Calculated properties

With PBEsol on HSE06 geometries, we obtain for a Pt interstitial in diamond cubic silicon [Fd-3m] (charge +1, spin 1/2, about C2h symmetry, nucleus: Si with 4 Si at 2.35 to 2.37 Å, 3.75 Å from the atom with the most spin, mean of 4 alike) (remark: probably depends on the cell's size; the isotropic part lacks core polarization) a ²⁹Si isotropic hyperfine coupling constant of -4.91 MHz and a ²⁹Si dipolar hyperfine coupling T (A∥ = a_iso + 2T) of -1.43 MHz.